Simulation summary

Crystal	Space group	System	Theory	Remark	Result
MoCaBa₂O₆(010)	C2/m	8.8 Å thick film	DFT-HSE06	-	calculated smallest direct gap 3.251 eV
HfNAt	Pmmn	sheet, 1 layer	rev-vdW-DF2	-	ionization potential 5.06 eV
K2Cu3Ge5O14	P-1	neutral O vacancy (site 1 of 7), 48-atom cell, from the pure elements	TM	doubtful: it includes the strain energy of another functional's geometry	formation energy 2.80 eV
Sn₂Au₂CuAg(010)	Cmme	19.9 Å thick film	DFT-r2SCAN	-	surface energy 0.75 J/m2
ZrHfBa₃O₇	Cmcm	-	MACE-MPA-0 (machine-learned potential)	-	formation energy -3.33 eV/atom
RbSrSb	P4/nmm	(100) surface, 11.2 Å film	DFT-HSE06	-	calculated smallest direct gap 1.508 eV
CoRu₄	-	thin film exposing the (0001) face, thickness ≈ 11 Å, indexed as {111} in the underlying cubic cell, Ir substituted for the outermost Ru	HISS	-	magnetic moment 0.86 μB/atom
GaIn₄P₄As	I-4m2	-	DFT-PBEsol	-	electron effective mass 0.04 m_e
ZnCuNiY(11-20)	R3m	4.1 Å thick film	DFT (LDA)	-	calculated band gap 0.00 eV
YScTe	P4/nmm	-	BLYP	-	density of states within about 0.2 eV of the Fermi level 0.955 states/eV per atom
BiCa₂F	P2₁/c	-	vdW-DF3-opt1	-	calculated band gap 0.93 eV
NbTa₂ZrN₄	P-6m2	-	DFT-PBEsol	-	lowest optical phonon at the zone centre (negative if imaginary) 86.83 cm⁻¹
Au5Ag4Ge	P4/mmm	(101) surface, 11.4 Å film	DFT-PBEsol	-	work function 4.75 eV
CuInSiO4	Imma	Bi substituting for Si, 1 in 6	PBEsol+DMFT	-	largest lasting moment of a d shell in the paramagnet 0.000 μB; largest instantaneous moment of a d shell 0.172 μB
GaCuHfSc	F-43m	neutral Ga-on-Sc antisite (GaSc), supercell of 32 atoms	DFT-r2SCAN	-	density of states within about 0.4 eV of the Fermi level 0.551 states/eV per atom; spin polarisation near the Fermi level 3.23 %; net spin moment of the cell 5.835 μB; largest spin moment on one atom 0.509 μB
Hf3Cu2Al7	C2/m	Pd substituting for Cu, 1 in 6	BEEF-vdW	-	density of states within about 0.4 eV of the Fermi level 0.336 states/eV per atom